DFT results

crystal & case & functional & remark & result \\
\hline
a-Al2O3 (7.2 OH/nm²) & O atom (bonded to C, and to Al of the surface) of intact adsorbed HCOOH, areal coverage of 0.90 per square nanometer & r²SCAN+rVV10 & one small patch, and a learned potential made the glass; the surface is metastable, as it has a lower form; at best metastable, as a reacted form is lower & O–C bond length 1.24 Å; length of the O-Al bond to the substrate 1.97 Å; height z (z = 0 at the top heavy atom of the adsorbate-free surface) -0.1 Å \\
(2×2)-O/Ru(0001) (0.25 ML, hcp hollow) & O atom (in C9H9O3Ru; bonded to C) of the adsorbed product of the step Ru(dmbd)(CO)3 → C9H9O3Ru* + H* (Ru(dmbd)(CO)3 dissociates at a C-H bond of one of the diene's methyls; dmbd = 2,3-dimethylbutadiene), areal coverage of 0.99 per square nanometer & r²SCAN+rVV10 & the product may have lower forms & O–C bond length 1.14 Å; height z (z = 0 at the top heavy atom of the adsorbate-free surface) 3.3 Å \\